First-principles data

tetragonal SiS2 (space group #122), (001) in-plane biaxial strain of -0.8%
functional: revPBE+D3(BJ)
remark: doubtful: it relaxed to a cell whose proportions differ from the given one's by over 8%
lowest zone-centre optic mode frequency (negative when imaginary): 143.7 1/cm

TiHI (space group #194)
functional: SevenNet-0 (machine-learned potential)
lowest zone-centre optic mode frequency (negative when imaginary): -60.06 1/cm

Al5CoTaTi (space group #123)
functional: PBE
lowest zone-centre optic mode frequency (negative when imaginary): 51.26 1/cm

stannite SnCdCu2Se4, (001) in-plane biaxial strain of -0.8%
functional: r2SCAN
lowest zone-centre optic mode frequency (negative when imaginary): 47.62 1/cm

IrCu2 (space group P-3m1), -3% biaxial strain in the (0001) plane
functional: CHGNet 0.3.0 (machine-learned potential)
lowest zone-centre optic mode frequency (negative when imaginary): 68.84 1/cm

Bi3Al2In (space group #156)
functional: PBE
lowest zone-centre optic mode frequency (negative when imaginary): 22.76 1/cm

InOCl, 2D sheet, isotropic in-plane strain of +2.4%
functional: SevenNet-l3i5 (machine-learned potential)
lowest zone-centre optic mode frequency (negative when imaginary): 71.01 1/cm

CoIrGe (space group #194)
functional: MACE-MPA-0 (machine-learned potential)
lowest zone-centre optic mode frequency (negative when imaginary): 67.84 1/cm

Al7P3As2Sb2 (space group #160)
functional: SevenNet-0 (machine-learned potential)
lowest zone-centre optic mode frequency (negative when imaginary): 27.58 1/cm

GdOBr (space group #129), (001) in-plane biaxial strain of -1%
functional: SevenNet-l3i5+D3(BJ) (machine-learned potential)
lowest zone-centre optic mode frequency (negative when imaginary): 72.20 1/cm

ordered In0.5Al0.25Ga0.25P0.75As0.25 (space group #25), under 2 GPa pressure
functional: PBE
lowest zone-centre optic mode frequency (negative when imaginary): 63.25 1/cm

VN (space group #194), -3% (0001) biaxial strain, out-of-plane dimension fixed
functional: PBEsol
lowest zone-centre optic mode frequency (negative when imaginary): 320.5 1/cm